DFT results

Substitutional As (As_Se) in trigonal elemental selenium [P3221] (on 1 of 27 sublattice sites) was studied in DFT-PBE (remark: doubtful: it includes the strain energy of another functional's geometry), where its substitution energy E_sub equals 0.26 eV.

Within DFT (LDA), a substitutional S impurity at the Sb site (S_Sb) (site 6 of 6) in In2Ga3AlSb6 [P3m1] (on 1 of 18 sublattice sites) (remark: doubtful: it includes the strain energy of another functional's geometry) is found to have a substitution energy E_sub of -0.26 eV.

A substitutional I impurity at the S site (I_S) (next to 3 W) in WMoS4 [P-6m2] (on 1 of 16 sublattice sites) was studied in rev-vdW-DF2 (remark: doubtful: it includes the strain energy of another functional's geometry), where its substitution energy E_sub equals 2.38 eV.

A substitutional O impurity at the N site (O_N) (site 8 of 8) in GeSi5N8 [Pm] (on 1 of 16 sublattice sites) was studied in DFT-PBEsol (remark: doubtful: it includes the strain energy of another functional's geometry), where its substitution energy E_sub equals 0.80 eV.

A substitutional Al impurity at the Zn site (Al_Zn) in MgZnO2 [I212121] ((100)-oriented, in-plane biaxial strain of -1%, 1 of 8 sites doped) was studied in SevenNet-l3i5 (machine-learned potential), where its substitution energy E_sub equals -2.89 eV.

A substitutional Mg impurity at the Au site (Mg_Au) (next to 8 Cu and 4 Pd) in PdAu2Cu5 [P4/mmm] (on 1 of 8 sublattice sites) was studied in DFT-PBE, where its substitution energy E_sub equals -0.69 eV.

Within MACE-MPA-0 (machine-learned potential), In substituting for Ge (site 2 of 2) in a sheet of GeAsSe (1 in 8) is found to have a substitution energy E_sub of -0.28 eV.

Within DFT-PBEsol, W substituting for Mo in NbMoN2 [P-6m2] (1 in 9) is found to have a substitution energy E_sub of 0.22 eV.

A substitutional C impurity at the N site (C_N) (site 2 of 4) in TaNbN2 [Pmm2] (on 1 of 12 sublattice sites) was studied in DFT-PBE (remark: doubtful: it includes the strain energy of another functional's geometry), where its substitution energy E_sub equals 1.66 eV.

Within revPBE, Ti substituting for Sc in hcp Sc [P63/mmc] (1 in 36) (remark: doubtful: it includes the strain energy of another functional's geometry) is found to have a substitution energy E_sub of 0.32 eV.

Within r2SCAN+rVV10, a substitutional Pt impurity at the Co site (Pt_Co) in TaCo2 [Fd-3m] (on 1 of 16 sublattice sites) (remark: doubtful: it includes the strain energy of another functional's geometry) is found to have a substitution energy E_sub of -0.43 eV.

Within DFT-PBEsol, a substitutional Sn impurity at the P site (Sn_P) in Na4HgP2 [R-3m] (on 1 of 8 sublattice sites) is found to have a substitution energy E_sub of 1.36 eV.

A substitutional Al impurity at the Ge site (Al_Ge) in GeSi2N4 [Cc] (on 1 of 4 sublattice sites) was studied in DFT-PBE, where its substitution energy E_sub equals -1.42 eV.

Ti substituting for Hf in BaHfAl4 [F-43m] (1 in 4) was studied in WC (remark: doubtful: it includes the strain energy of another functional's geometry), where its substitution energy E_sub equals 0.24 eV.

Within DFT-PBE, a substitutional Ti impurity at the Bi site (Ti_Bi) in Li2NbBiO6 [R-3] (on 1 of 4 sublattice sites) is found to have a substitution energy E_sub of -5.53 eV.

A substitutional Pb impurity at the Ga site (Pb_Ga) in D019 Ti3Ga [P63/mmc] (on 1 of 6 sublattice sites) was studied in PET-MAD-S 1.6 (machine-learned potential), where its substitution energy E_sub equals 1.24 eV.

A substitutional Cl impurity at the Se site (Cl_Se) in AgSnSe2 (silver tin diselenide) [R-3m] (on 1 of 14 sublattice sites) was studied in DFT-PBE, where its substitution energy E_sub equals -0.49 eV.

Y substituting for Sr in SrTiO3 [P4/mmm] (under +1% of biaxial strain in the (001) plane, 1 in 6) was studied in SevenNet-0 (machine-learned potential), where its substitution energy E_sub equals -0.38 eV.

A substitutional Hg impurity at the Al site (Hg_Al) in CuAlSi2O6 [C2/c] (on 1 of 4 sublattice sites) was studied in AM05 (remark: doubtful: it includes the strain energy of another functional's geometry), where its substitution energy E_sub equals 6.13 eV.

A substitutional I impurity at the Se site (I_Se) (next to 3 Hf) in HfZrSe2Te2 [P3m1] (on 1 of 8 sublattice sites) was studied in PBE+D3(BJ), where its substitution energy E_sub equals 0.30 eV.

A substitutional Na impurity at the Ba site (Na_Ba) in tetragonal barium dioxide (on 1 of 8 sublattice sites) was studied in r2SCAN+D3(BJ) (remark: doubtful: it includes the strain energy of another functional's geometry), where its substitution energy E_sub equals 4.52 eV.

Within MACE-MPA-0 (machine-learned potential), a substitutional I impurity at the Te site (I_Te) (next to 6 Ge) in Ge2SbAuTe5 [P3m1] (on 1 of 20 sublattice sites) is found to have a substitution energy E_sub of -0.14 eV.

Within PET-OMat-S (machine-learned potential), Ga substituting for Nb in NbSi3C4 [P3m1] (1 in 4) is found to have a substitution energy E_sub of 0.08 eV.

A substitutional Cd impurity at the Ag site (Cd_Ag) in Cu3AgI4 [P-43m] (on 1 of 4 sublattice sites) was studied in PET-OMat-S+D3(BJ) (machine-learned potential), where its substitution energy E_sub equals 0.53 eV.